| compound | space group | case | theory | remark | result |
|---|---|---|---|---|---|
| 2×1-reconstructed Si0.5Ge0.5(100) with one H on each dimer atom, modified by adding O at 6.5 per nm² | - | recoil ejection of SiO from the surface, kick along the outward normal to the group SiO as a whole with ligands that it shared with its neighbours, which has 2 Si-Si, 1 Si-Ge and 1 O-Si bonds to the surface and whose Si lies 3.56 Å below the highest atom, 1.22 nm² cell at 0 K, one trajectory after a recoil of 11.18 eV | r2SCAN molecular dynamics | - | largest substrate-atom displacement u_max at the instant the emitted SiO gets clear 2.22 Å |
| antipolar Pbca phase of Hf0.5Zr0.5O2 with uncompensated oxygen vacancies at 1.56% of the oxygen sites | - | coherent with the (001) plane of the polar phase at +2% biaxial strain, in its own most stable orientation, one SQS supercell (Hf16Zr16O63) | HSE06 on r2SCAN+rVV10 geometries | not checked against measurements | offset of the highest occupied level from that of the polar Pca2_1 film, aligned at the anions -0.07 eV; CBM relative to the polar Pca21 film's CBM, anion-aligned -0.07 eV |
| the gas-phase ligand exchange YCp3 + AlH3 → YHCp2 + AlH2Cp | - | - | collision-limit rate theory on PW6B95-D3(BJ)//ωB97X-D3(BJ) | not checked against measurements; no saddle was found, and the real rate may be far lower | log10 of the upper-bound bimolecular rate constant in cm³/(molecule·s) at 100 °C (high-pressure limit) -19.4; log10 of the upper-bound bimolecular rate constant in cm³/(molecule·s) at 200 °C (high-pressure limit) -16.4; log10 of the upper-bound bimolecular rate constant in cm³/(molecule·s) at 300 °C (high-pressure limit) -14.5; log10 of the upper-bound bimolecular rate constant in cm³/(molecule·s) at 400 °C (high-pressure limit) -13.1 |
| Ga-Zn-O in the amorphous phase (Ga:Zn at. ratio 1:1) | - | H atom (neighbours Ga at 1.66 Å (which has 4 O), Zn at 1.84 Å (4 O); nearest O at 2.47 and 2.49 Å) at an O vacancy holding one H (charge -1; as H on metal; the missing O was bonded to 2 Ga and 1 Zn; nearest metals Zn at 1.7 Å, Ga at 1.9 Å, Zn at 2.5 Å, Zn at 3.0 Å and Ga at 3.1 Å) | DFT (r2SCAN) | such values missed their lab check, which had only other elements; a learned potential made the glass; metals trap two of the electrons; includes a lasting rearrangement of the glass | nuclear quadrupole coupling constant C_Q of ²H 0.044 MHz; asymmetry parameter η of the electric field gradient tensor 0.82 |
| WSe2 | - | W PKA, 2H stacking, CN = 6 (Se), 150-atom cell, 0 K, cell parameters from r2SCAN+rVV10, launched in the [1 -0.71 -0.29 -0.73] direction, 24° off the nearest bond, miss distance 1.0 Å from the Se atom 2.3 Å in front, one MD trajectory, 27.1 eV PKA | HSE06 on r2SCAN geometries | not checked against measurements | trajectory maximum of E_pot − E_pot(perfect crystal) 22.12 eV |
| wet chemical oxidation of the Si-Ge bond in SiGe (cluster model SiH2(GeH3)-GeH3) by HO2⁻ in water | - | explicit solvation by 4 extra waters, 1 molar etchant, oxidation in more than one elementary step | r2SCAN-D4/SMD//B3LYP-D4 | this method missed its lab check; ωB97M-V's barriers for Ge and SiGe are far above those from measured etch rates | ΔG‡ at 25 °C (maximum rise in G from the reactants or any prior minimum) 37.4 kJ/mol; log10(k_Eyring/s⁻¹) per bond at 25 °C with 1 mol/L etchant 6.2 |
| gaseous Sn(dmae)2 | - | name: bis(2-dimethylaminoethoxo)tin | ωB97X-D3(BJ) | - | distance from the tin centre to a ligand oxygen atom 2.053 Å; distance from the tin centre to a ligand nitrogen atom 2.461 Å; θ(N–Sn–N) 143 degrees; minimum bond angle θ(N–Sn–O) 76 degrees; largest angle subtended at Sn by N and O 80 degrees; θ(O–Sn–O) 97 degrees |
| monoclinic ZrO2 | P21/c | Tc on Zr's site, net spin 1 μB at charge -4 and 0 μB at charge -5 | hybrid DFT (HSE06) | one charge is never the lowest (negative U); the host also self-traps holes; such values missed their lab check | emission linewidth at 0 K for hole capture by the -5 charge state 0.49 eV |